InGaAsSb (space group P3m1)
functional: rVV10
cell volume per atom: 30.4 Å^3/atom

ZnPb3Se4 (space group I-42m)
functional: SevenNet-0 (machine-learned potential)
cell volume per atom: 35.3 Å^3/atom